{"compound": "PH4I", "space_group": "P4/nmm", "system": "Mo replacing P, 1 in every 8 substituted", "method": "DFT (LDA)", "net μ_spin per cell [μB]": 1, "highest spin moment of any atom [μB]": 1.079}
{"compound": "CsAuTe", "space_group": "Pmma", "method": "DFT-HSE06", "calculated largest eigenvalue gap in the neighborhood of the Fermi level [eV]": 1.859, "calculated HOMO-LUMO energy gap ΔEHL [eV]": 1.859}
{"compound": "KHO", "space_group": "P21/c", "system": "Rb replacing K, 1 in every 24 substituted", "method": "DFT-HSE06", "remark": "doubtful: the cells may differ in a second way, such as a distortion that only some of them made, so their differences needn't come from the stated change", "unit-cell parameter a [Å]": 5.754, "lattice parameter c [Å]": 7.945, "ΔV/V (per-atom volumes) [%]": 0.317}
{"compound": "In2Ga6AsPSb6", "space_group": "Imm2", "method": "PET-OMAD-S (machine-learned potential)", "ΔEf [eV/atom]": -0.14}